Simulation summary

DFT (LDA) run on SnCs4GeI11Cl (space group Cm) (remark: doubtful: it includes the strain energy of another functional's geometry) finished: enthalpy of mixing ΔH_mix from the R-3m end members Cs4SnGeCl12 and Cs4SnGeI12 = 7.607 meV per atom